According to r2SCAN, CaMg<sub>6</sub>Y<sub>2</sub> (P6/mmm) has a density of states within about 0.2 eV of the Fermi level of 0.852 states/eV per atom.

According to PBEsol, a Be<sub>Ge</sub> center in chalcopyrite MgGeP<sub>2</sub> (substituted fraction x = 1/8) has a computed widest gap near the Fermi level of 1.226 eV and a computed gap between filled and empty levels of 0.000 eV. Measurements on undoped MgGeP2 (sphalerite, F-43m) find a band gap of 2.0 eV.

At the LDA level, CaMgZn<sub>2</sub>Al (I-4m2) shows a density of states within about 0.2 eV of the Fermi level of 0.519 states/eV per atom.

At the HSE12s level, the Zr<sub>4</sub>NbC<sub>4</sub>(001) surface (I4/m) (film thickness 9.3 Å) shows a computed band gap of 0.00 eV.

At the r2SCAN+rVV10 level, Ca substituting for Hf (13-fold site) in Hf5Te4 (I4/m) (1 in 15) shows a density of states within about 0.4 eV of the Fermi level of 0.589 states/eV per atom.

According to PET-OMAD-S (machine-learned potential), a neutral Ta<sub>Pt</sub> center in Ta<sub>4</sub>Pt (I4/m) (25-atom supercell, Ta-rich conditions) has a formation energy of -0.17 eV.

According to r2SCAN+D3(BJ)+SOC, a neutral Vac<sub>Sr</sub> center (17-fold site) in Sr<sub>3</sub>Mg<sub>9</sub>Zn<sub>2</sub> (Immm) (42-atom simulation cell, with respect to the elemental phases) (remark: doubtful: it includes the strain energy of another functional's geometry) has a formation energy of 1.77 eV.

At the r2SCAN level, NiAgAl<sub>2</sub> (P4/mmm) shows a lattice constant a of 2.895 Å, a lattice constant c of 6.643 Å, a density of 6.577 g/cm³, a mean distance to the nearest neighbour of 2.561 Å and a shortest distance between two atoms of 2.478 Å.

According to SOGGA, a neutral In<sub>Ag</sub> center (site 3 of 10) in Ag<sub>10</sub>In<sub>3</sub>SnSb<sub>2</sub> (Pm) (32-atom simulation cell, with respect to the elemental phases) (remark: doubtful: it includes the strain energy of another functional's geometry) has a formation energy of 0.11 eV.

According to HSE06+D3, a free-standing 2D crystal of SbSe<sub>2</sub> (C2/m) (number of layers: 1) has an ionization potential of 5.47 eV.

At the PBEsol level, the CoCu<sub>4</sub>(10-11) surface (R-3m) (film thickness 8.6 Å) shows a density of states within about 0.2 eV of the Fermi level of 0.614 states/eV per atom, a spin polarisation near the Fermi level of -45.76 % and a largest spin moment on one atom of 1.636 μB.

At the HISS level, ordered Sc<sub>0.625</sub>Al<sub>0.375</sub>N (P2/m) shows a computed widest gap near the Fermi level of 2.100 eV and a computed gap between filled and empty levels of 2.100 eV.

According to optB86b-vdW, YRh2GaSi (P4/nmm) has a density of states within about 0.4 eV of the Fermi level of 0.579 states/eV per atom.

At the LDA level, In<sub>2</sub>AsPS<sub>6</sub> (Imm2) shows a hole mass (harmonic mean over directions) of 0.942 m_e.

According to PET-OMat-S (machine-learned potential), the MnCoGa(110) surface (I4mm) (film thickness 4.2 Å) has a surface energy of 1.39 J/m².

According to rVV10, a Ti<sub>Mn</sub> center in MnTe<sub>2</sub> (P-3m1) (substituted fraction x = 1/9) has a density of states within about 0.4 eV of the Fermi level of 0.652 states/eV per atom, a spin polarisation near the Fermi level of 4.47 %, a net spin moment of the cell of 24.51 μB and a largest spin moment on one atom of 3.276 μB.